Calculated properties

Crystal	Symmetry	Theory	Result	measured
KTlPb	Imma	DFT-r2SCAN	crystal density 7.24 g/cc; formation energy with respect to competing phases 66 meV/atom; atomization energy per atom 2.10 eV atom⁻¹; electronic density of states at the Fermi level N(E_F) 0.48 per eV per atom	-
Ni₆Sc₁₂Si	Im3̄	DFT-r2SCAN	crystal density 4.28 g/cc; formation energy with respect to competing phases 36 meV/atom; atomization energy per atom 4.64 eV atom⁻¹; electronic density of states at the Fermi level N(E_F) 1.22 per eV per atom	-
NbO₆RuSr₂	P2₁/c	DFT-r2SCAN	crystal density 6.15 g/cc; formation energy with respect to competing phases 6 meV/atom; atomization energy per atom 6.01 eV atom⁻¹; electronic density of states at the Fermi level N(E_F) 0.35 per eV per atom	-
AlLa₃Si₂	Pnma	r²SCAN+rVV10	crystal density 5.17 g/cc; formation energy with respect to competing phases 30 meV/atom; atomization energy per atom 5.04 eV atom⁻¹; electronic density of states at the Fermi level N(E_F) 0.56 per eV per atom	-
BeTe₂Zn	P4̄m2	DFT-r2SCAN	crystal density 5.34 g/cc; formation energy with respect to competing phases 19 meV/atom	-
CuIn₃P₂S₂	P4̄m2	DFT-r2SCAN	crystal density 4.73 g/cc; formation energy with respect to competing phases 15 meV/atom; atomization energy per atom 3.46 eV atom⁻¹	-
Hf₃LiSi₃	C2/m	DFT-r2SCAN	crystal density 9.12 g/cc; formation energy with respect to competing phases 66 meV/atom; atomization energy per atom 5.63 eV atom⁻¹; electronic density of states at the Fermi level N(E_F) 0.40 per eV per atom	-
Cr₂MgSe₈V₂	Imm2	DFT-r2SCAN	crystal density 5.05 g/cc; formation energy with respect to competing phases 36 meV/atom; atomization energy per atom 3.86 eV atom⁻¹	-
GaGeSe	R3̄m	r²SCAN+rVV10	crystal density 5.09 g/cc; formation energy with respect to competing phases 8 meV/atom; atomization energy per atom 3.71 eV atom⁻¹	-
CdRb₂SnTe₄	I4̄2m	DFT-r2SCAN	crystal density 5.07 g/cc; formation energy with respect to competing phases -26 meV/atom; atomization energy per atom 2.67 eV atom⁻¹	-
Ni₃Sb	Pmmn	DFT-r2SCAN	crystal density 9.87 g/cc; formation energy with respect to competing phases 34 meV/atom; atomization energy per atom 4.20 eV atom⁻¹; electronic density of states at the Fermi level N(E_F) 0.70 per eV per atom	-
TeZn	-	DFT-r2SCAN	crystal density 5.58 g/cc; formation energy with respect to competing phases -402 meV/atom	density 5.636 g/cm³ (300 K)